We ran r2SCAN+rVV10 on the etch step (*O)Si(CH3)3 + HF(g) + NH3(g) → *OH + NH3(g) + SiF(CH3)3(g) (HF breaking the last Si-O back bond, with NH3 as the proton's relay) on α-cristobalite SiO₂(101) surface with 4.9 single silanols/nm² (computational cell spanning 1.63 nm² in the surface plane) (remark: this method missed its lab check on barriers; a higher saddle may lie on the way; a lower path may exist; other bonds change too; the saddle covers only a later part of the step) and found that its activation energy from the adsorbed state is 1.22 eV, its transition-state energy relative to the separated reactants is -0.41 eV and its overall reaction barrier, taken as the greatest climb from any state to a later one on the energy profile including desorption is 1.56 eV.

We ran HSE06-D3(BJ)//r2SCAN+rVV10 on the reaction O-H* + O-MoO2Cl* → (O)2MoO2* + HCl (later ligand exchange; following O-H* + MoO2Cl2 → O-MoO2Cl* + HCl; the grafted Mo is bonded to one O and one OH of the surface) on amorphous InGaZnO₄ with an areal OH density of 6.9 groups/nm² (cell cross-section 1.16 nm² parallel to the surface) (remark: not checked against measurements; one patch of a glass that a learned potential made) and found that its energy change of reaction, final state = separated products is 0.95 eV, its reaction energy with products still adsorbed is 0.46 eV and its product desorption energy is 0.49 eV.

We ran HSE06 on r2SCAN+rVV10 geometries on an isolated slab with 3 metal-atom layers built from bulk ferroelectric Pca21 HfO₂ in the (100) orientation (polar axis: c, adsorbates: none) (remark: not checked against measurements; it may have no barrier to the lower form; only metastable) and found that its specific surface energy (mean of both faces) is 2.3 J/m^2, its energy measured from that of the bulk P21/c monoclinic structure is 1291.7 meV per cation and its magnitude of the vacuum-level step across the film is 0.00 eV.

When the reaction Ru(cyclo[CCHCHCHCH])(Cp)* → Ru(Cp)* + cyclo[CCHCHCHCH]* on Ru(10-15) is calculated with optB88-vdW//rev-vdW-DF2 (remark: this method puts whole depositions too far uphill), the reaction energy with each species adsorbed separately is -0.86 eV.